Calculated properties

Ge<sub>2</sub>C<sub>3</sub> (#8) was studied in r2SCAN, where its mean bond length at the Ge site for 3-fold coordination equals 1.974 Å.